* HfTa2As2Se in P-6m2: r²SCAN magnetic moment 0.0 Bohr magnetons per atom
* rhombohedral potassium metaniobate: r²SCAN K0 124 GPa; vs experiment: KNbO3 (perovskite, Amm2): bulk modulus 138 GPa
* MoO(SO4) in P-1: HSE (remark: without scattering by spins) 300 K lattice thermal conductivity (LTC) along a from the Peierls–Boltzmann equation using HSE06 3.64 W/m-K, HSE06 phonon thermal conductivity in the b direction at 300 K from Boltzmann transport theory 3.77 W/m-K, lattice thermal conductivity along the c axis at 300 K (BTE, HSE06) 3.59 W/m-K, isotropic average of κl at 300 K in the absence of isotopic disorder (HSE06 Boltzmann transport calculation) 3.88 W/m-K, κph at 300 K along the most thermally conductive direction, from the BTE at the HSE06 level 5.67 W/m-K
* ScSi (scandium monosilicide) in Pnma, spin-orbit: if heavy: r²SCAN minimum over directions of the phonon-limited resistivity ρ at 300 K (r2SCAN, with SOC correction if any) 9.50 μΩ·cm, ratio of worst-direction to best-direction resistivity in r2SCAN, after any SOC correction 4.52, ρph(77 K) from Ziman's formula (r2SCAN, with any SOC correction) 1.51 μΩ·cm, r2SCAN phonon-limited temperature coefficient of resistivity α at 300 K with any correction for spin-orbit coupling 0.411 % per K, Drude relaxation time at 300 K (r2SCAN, with any spin-orbit correction) 18.9 fs, plasma energy ħω_p (r2SCAN) 3.72 eV
* Sc2Cd2O (110) surface in Fd-3m: r²SCAN+rVV10 E_surf 1.2 J/m2
* SbSe2 in P-3m1, reaction: release_Se: the RPA on a reaction (on r²SCAN's orbitals, with some energies from r²SCAN+rVV10) (remark: from its rivals) RPA energy of the decomposition reaction yielding solid selenium -0.21 eV per Se atom
* GaRuO4 in Cmmm: r²SCAN magnetic moment 0.0 Bohr magnetons per atom
* Li4MgPtS4 in C2/m: HSEsol, of the electrons alone, at long wavelengths birefringence 0.487, refractive index n 2.199
* MoO3 (molybdic anhydride) in R-3c: r²SCAN formation energy from the elements -2.0 eV/atom; vs experiment: MoO3 (orthorhombic, Pnma): formation enthalpy -745 kJ/mol, or -1.93 eV/atom (298 K)
* Tl4AgGaTe4 in I222: r²SCAN atomic volume 35 Å^3/atom
* La3SnO2 in I4/mmm: r²SCAN+rVV10 width of the hyperbolic energy window 0.00 eV, C* value in CIELAB colour space 8, CIELAB lightness 70, a* value 0.00, colour coordinate b* -8, smallest principal plasma frequency ħω_p 2.08 eV
* GdBiCr2O6 in Pmn21: HSE computed band gap 3.8 eV